Calculated properties

crystal	space group	system	theory	remark	result	measured
(110) CsCl-type ScAg surface	-	thickness t = 7.3 Å	r2SCAN+rVV10	-	electron work function 3.67 eV	-
In2GaSe3	Cm	sheet, 2 layers	PBE+D3(BJ)	-	VBM depth below vacuum 5.58 eV	-
Ge2N2O	Imm2	-	HSE06@PBE	-	calculated band gap E_g 3.72 eV	-
Y-Ga compound YGa2	P6/mmm	-	optB86b-vdW	-	DOS within ~0.4 eV of E_F 0.435 states/eV per atom	-
Sn2GeSiO8	P2/m	-	GGA-PBE	-	bulk modulus B 204 GPa	-
fluorite-type CoSi2	Fm-3m	(111) surface, 12.2 Å film	LDA	-	electron work function 5.20 eV	CoSi2 (Fm-3m): work function = 4.55 eV (polycrystal)
GaN (gallium nitride)	-	(110)-oriented film, ca. 8 Å thick, outermost gallium exchanged for aluminum	LAK	-	VBM depth below vacuum 5.60 eV	-
Zn2PBr	R3m	2D sheet, 3 monolayers	PBE+D3(BJ)	doubtful	electron work function 4.12 eV	-
Y2Sc3N5 (yttrium scandium nitride)	C2/m	-	r²SCAN	doubtful	electron band mass 0.22 m0	-
K2Cu2Cl3Br3	Cm	-	GGA-PBE	doubtful: it includes the strain energy of another functional's geometry	formation enthalpy -1.00 eV/atom	-
MgZn2O3 (magnesium zinc oxide)	Pmm2	Y_Mg, substitution level 1/8	GGA-PBE	doubtful: it includes the strain energy of another functional's geometry	energy of substitution -0.92 eV	-
BaScAlB2O7	R3	-	GGA-PBE	-	formation enthalpy -2.92 eV/atom	-
TiO2 (titanium oxide)	P6222	-	SevenNet-l3i5 (machine-learned potential)	-	formation enthalpy -3.01 eV/atom	TiO2 (phase not stated): formation enthalpy = -944.7 kJ/mol (298 K)
(100) ordered Zr0.6Ti0.4N surface	C2/m	thickness t = 3.5 Å	SevenNet-0 (machine-learned potential)	-	surface formation energy 1.73 J m⁻²	-
Ge2BiSbTe5	Cm	-	PBE+rVV10L	doubtful: it includes the strain energy of another functional's geometry	formation enthalpy -0.08 eV/atom	-
LaLuO3 (lanthanum lutetium oxide)	P3m1	(11-20) slab, thickness t = 7.5 Å	PBE0@PBE	-	electron affinity χ 0.81 eV	-